hybrid DFT (HSE06) run on beta-Ga2O3, Ti_Ga-V_Ga pair, charge +1, spin 1/2, on the Ga site with 4 O at a mean 1.84 Å and the Ga site with 4 O at a mean 1.84 Å, about C2 symmetry, nucleus: Ga with 4 O at 1.82 to 1.87 Å, 3.53 Å from the atom with the most spin, mean of 2 alike (remark: the ground state is unsure; may be spin-contaminated; the isotropic part lacks core polarization) finished: isotropic hyperfine parameter a(⁶⁹Ga) = 49.6 MHz, b(⁶⁹Ga) (axial hf term, A∥ = a + 2b) = -1.19 MHz
r2SCAN on HSE06 geometries run on 3C-GaP, point defect Au_Ga, charge +1, spin 3/2, about Td symmetry, nucleus: Ga with 4 P at 2.35 to 2.37 Å, 3.85 Å from the atom with the most spin, mean of 12 alike (remark: the ground state is unsure; the isotropic part lacks core polarization; in a test radical the isotropic part was over 25% off the all-electron value) finished: isotropic hyperfine parameter a(⁶⁹Ga) = -5.10 MHz, b(⁶⁹Ga) (axial hf term, A∥ = a + 2b) = 1.65 MHz
r2SCAN on HSE06 geometries run on wurtzite GaN (space group P6_3mc), point defect Be_Ga, charge 0, spin 1/2, about C3v symmetry, nucleus: Ga with 4 N at 1.93 to 1.95 Å, 1.94 Å from the atom with the most spin, mean of 3 alike (remark: the isotropic part lacks core polarization; in a test radical the isotropic part was over 25% off the all-electron value) finished: isotropic hyperfine parameter a(⁶⁹Ga) = -96.3 MHz, b(⁶⁹Ga) (axial hf term, A∥ = a + 2b) = -0.46 MHz
hybrid DFT (HSE06) run on rutile SnO2 (space group P4_2/mnm), Ga_Sn-Nb_Sn pair, charge +1, spin 1/2, about Cs symmetry, nucleus: Ga with 5 O at 1.91 to 2.17 Å, part of the defect, 2.17 Å from the atom with the most spin (remark: the isotropic part lacks core polarization) finished: isotropic hyperfine parameter a(⁶⁹Ga) = -34.0 MHz, b(⁶⁹Ga) (axial hf term, A∥ = a + 2b) = 0.85 MHz
r2SCAN on HSE06 geometries run on zinc-blende GaAs (space group F-43m), point defect Pd_Ga, charge 0, spin 3/2, about Td symmetry, nucleus: Ga with 4 As at 2.45 Å, 6.94 Å from the atom with the most spin, mean of 12 alike (remark: the ground state is unsure; the isotropic part lacks core polarization; in a test radical the isotropic part was over 25% off the all-electron value) finished: isotropic hyperfine parameter a(⁶⁹Ga) = -2.53 MHz, b(⁶⁹Ga) (axial hf term, A∥ = a + 2b) = -0.10 MHz
PBEsol on HSE06 geometries run on InGaZnO4 (space group P2/m), Mn on Ga's site, Ga and Zn ordered in rows, charge -1, spin 5/2, about Cs symmetry, nucleus: Ga with 5 O at 1.84 to 2.22 Å, 3.33 Å from the atom with the most spin, mean of 2 alike (remark: the isotropic part lacks core polarization) finished: isotropic hyperfine parameter a(⁶⁹Ga) = 16.3 MHz, b(⁶⁹Ga) (axial hf term, A∥ = a + 2b) = 0.51 MHz